DFT results

C(N) (site 3 of 3) in orthorhombic Hf₃Zr₂N₅ [Immm] (20% C doping) was studied in GGA-PBE, where its density of electronic states g(E) within roughly 0.4 eV on either side of the Fermi level equals 0.292 states/eV per atom. Within GGA-PBE, MnP-type PdGe [Pnma] is found to have a density of electronic states g(E) within roughly 0.4 eV on either side of the Fermi level of 0.267 states/eV per atom. cubic CsRbW₄O₁₂ [F4̄3m] was studied in r²SCAN, where its density of electronic states g(E) within roughly 0.4 eV on either side of the Fermi level equals 0.497 states/eV per atom. Ge substituting for Sb in SbNbS4 [P-6m2] (25% Ge) was studied in LDA, where its density of electronic states g(E) within roughly 0.4 eV on either side of the Fermi level equals 0.596 states/eV per atom. Nb(Ti) (site 1 of 3) in rhombohedral Ti₅Al₂C₃ [R3̄m] (site fraction 1/20) was studied in r²SCAN, where its density of electronic states g(E) within roughly 0.4 eV on either side of the Fermi level equals 0.313 states/eV per atom. Al(Si) (site 4 of 6) in monoclinic HfZrTi₂Si₈ [C2] (site fraction 1/24) was studied in r²SCAN, where its density of electronic states g(E) within roughly 0.4 eV on either side of the Fermi level equals 0.241 states/eV per atom. orthorhombic Cu₃ZnO₄ [Pmmm] was studied in GGA-PBEsol, where its density of electronic states g(E) within roughly 0.4 eV on either side of the Fermi level equals 0.693 states/eV per atom. trigonal VTaNbC₃ [P3m1] was studied in LDA, where its density of electronic states g(E) within roughly 0.4 eV on either side of the Fermi level equals 0.413 states/eV per atom. Within GGA-PBE, Ge(Si) in FeB-type titanium monosilicide (site fraction 1/16) is found to have a density of electronic states g(E) within roughly 0.4 eV on either side of the Fermi level of 0.399 states/eV per atom. Within AM05, triclinic Hf₃WO₈ [P1] is found to have a density of electronic states g(E) within roughly 0.4 eV on either side of the Fermi level of 0.401 states/eV per atom. Within GGA-PBEsol, Al(Ni) in rocksalt nickel monoxide (12.5% Al doping) (remark: not the ground state) is found to have a density of electronic states g(E) within roughly 0.4 eV on either side of the Fermi level of 1.024 states/eV per atom. Within BLYP, trigonal Si₂CGe [P3m1] is found to have a density of electronic states g(E) within roughly 0.4 eV on either side of the Fermi level of 0.165 states/eV per atom.